Calculated properties

| formula | space group | case | theory | remark | result |
|---|---|---|---|---|---|
| BaAu8Cu4 | C2/m | neutral V_Au center (14-fold site), 26-site supercell | r2SCAN-L | - | electronic DOS in a window of about ±0.4 eV centered on the Fermi energy 0.261 states/eV per atom |
| Hf6Zr2C3N5 | Cm | neutral Zr_Hf center (site 1 of 6), 48-site supercell | PBEsol | - | electronic DOS in a window of about ±0.4 eV centered on the Fermi energy 0.251 states/eV per atom |
| TlSe-type InGaSe2 | - | Cd_Ga center, site fraction 1/8 | r²SCAN | - | electronic DOS in a window of about ±0.4 eV centered on the Fermi energy 0.217 states/eV per atom |
| Mo3SnS4Se4 | P3m1 | As_S center (site 2 of 4), site fraction 1/12 | r²SCAN | - | electronic DOS in a window of about ±0.4 eV centered on the Fermi energy 0.197 states/eV per atom |
| AlNb2W5 | Pm | - | MS1 | - | electronic DOS in a window of about ±0.4 eV centered on the Fermi energy 0.668 states/eV per atom |
| Ti3Ag4 | I4/mmm | neutral V_Ti center (next to 6 Ag and 8 Ti), 35-site supercell | r²SCAN | doubtful | electronic DOS in a window of about ±0.4 eV centered on the Fermi energy 0.641 states/eV per atom; spin polarization near the Fermi level 9.94 %; total magnetization of the cell 7.914 μB; largest single-site spin moment (m_max) 0.867 μB |
| W2B (ditungsten boride) | I4/mcm | - | WC | - | electronic DOS in a window of about ±0.4 eV centered on the Fermi energy 0.542 states/eV per atom |
| Mg5Al9 | R-3m | neutral Al_Mg center (16-fold site), 56-site supercell | BLYP | - | electronic DOS in a window of about ±0.4 eV centered on the Fermi energy 0.413 states/eV per atom |
| MoCo3Si2Ge2 | P1 | - | LAK | - | electronic DOS in a window of about ±0.4 eV centered on the Fermi energy 0.687 states/eV per atom |
| ScPt2Sn | P63/mmc | neutral O_i center, 32-site supercell | HSE12s | - | electronic DOS in a window of about ±0.4 eV centered on the Fermi energy 0.305 states/eV per atom |
| AuSnSb | P3m1 | neutral Sn_Au center, 27-site supercell | PBEsol | - | electronic DOS in a window of about ±0.4 eV centered on the Fermi energy 0.504 states/eV per atom |
| Ta2Nb3VC3 | P3m1 | neutral Nb-on-Ta antisite (site 2 of 2), 36-atom cell | r2SCAN+SOC | - | electronic DOS in a window of about ±0.4 eV centered on the Fermi energy 0.382 states/eV per atom |
| Ti5Sn3 | P63/mcm | Pb_Ti center (8-fold site), site fraction 1/20 | HSE12s | - | electronic DOS in a window of about ±0.4 eV centered on the Fermi energy 0.563 states/eV per atom |
| Zr4NiSi4 | C2/m | neutral V_Si center (9-fold site), 27-site supercell | HSE06 | doubtful: the average over energy may be far from the value at the Fermi level itself, and can even change the other way | electronic DOS in a window of about ±0.4 eV centered on the Fermi energy 0.438 states/eV per atom |
| ZrMnPt2 | P4/mmm | neutral V_Zr center, 32-site supercell | PBEsol | - | electronic DOS in a window of about ±0.4 eV centered on the Fermi energy 0.597 states/eV per atom; spin polarization near the Fermi level -61.02 %; total magnetization of the cell 26.2 μB; largest single-site spin moment (m_max) 3.483 μB |
| CaPdCuZn | R3m | La_Ca center, site fraction 1/8 | SOGGA | - | electronic DOS in a window of about ±0.4 eV centered on the Fermi energy 0.432 states/eV per atom |